compound; space group; case; theory; remark; result
Ni5Pt5Co2; C2/m, no. 12; neutral N_i center, relative to the pure elements, supercell of 36 atoms; optB88-vdW; doubtful: it includes the strain energy of another functional's geometry; energy of formation 0.92 eV
CsRbBr2F2; I4mm; (100) surface, 10.4 Å film; r²SCAN+D3(BJ); -; surface formation energy 0.35 J/m2
Sn2Pb2Se3Te; Pmmm, no. 47; -; HSE06 hybrid DFT; -; theoretical E_gap (HOMO-LUMO) 0.075 eV
InGaV2O8; P2; -; PET-MAD-S 1.6+D3(BJ) (machine-learned potential); -; energy relative to the composition-weighted average of InVO4 and GaVO4 in their P2/c forms 13.90 meV per atom
magnetite (ferroferric oxide); Fd-3m, no. 227; Zr_Fe center (4-fold site), 1/12 substitution; AM05; doubtful: it includes the strain energy of another functional's geometry; ΔE_sub -6.21 eV
Na2RbCsS2; P4mm, no. 99; Cd_Na center, 1/8 substitution; DFT-LDA; doubtful: it includes the strain energy of another functional's geometry; ΔE_sub 2.02 eV
Li8Te3SeO16; P2, no. 3; -; DFT (PBEsol); -; "⟨ε_∞⟩ 3.484; mean long-wavelength refractive index 1.867"
delta-Al3Pd2; -; Ni_Al center (11-fold site), 1/27 substitution; r2SCAN meta-GGA; -; density of states N(E) averaged over approximately E_F ± 0.4 eV 0.282 states/eV per atom
Pt5PdCo6; Immm; -; EAM (force field); -; θ_D^el 297.2 K
chalcopyrite cadmium silicon phosphide; -; Sb_Cd center, 1/8 substitution; PET-OMAD-S (machine-learned potential); -; ΔE_sub 1.99 eV
scheelite zirconium germanate(1 0 1) surface; -; d_slab = 8.8 Å; HSE06 hybrid DFT; -; VBM depth below vacuum 7.16 eV
SbSI (antimony sulfide iodide); C2/m, no. 12; Te_I center, 1/12 substitution; r²SCAN+rVV10; -; ΔE_sub 1.72 eV